{"compound": "an isolated pair of neutral K and Se atoms", "system": "lowest electronic state found, classical scattering by the repulsive part of the potential, by centre-of-mass energy", "method": "scalar-relativistic ωB97M-V", "remark": "not checked against measurements", "momentum-transfer cross section (at 100 eV) [Å²]": 4.03, "momentum-transfer cross section (at 300 eV) [Å²]": 2.36, "momentum-transfer cross section (at 1000 eV) [Å²]": 1.14, "momentum-transfer cross section (at 3000 eV) [Å²]": 0.555}
{"compound": "free pair of neutral molybdenum and lead atoms", "system": "lowest electronic state found, classical scattering by the repulsive part of the potential, by centre-of-mass energy", "method": "scalar-relativistic Hartree-Fock", "remark": "not checked against measurements", "momentum-transfer cross section (at 100 eV) [Å²]": 5.94, "momentum-transfer cross section (at 300 eV) [Å²]": 3.71, "momentum-transfer cross section (at 1000 eV) [Å²]": 2.10, "momentum-transfer cross section (at 3000 eV) [Å²]": 1.17}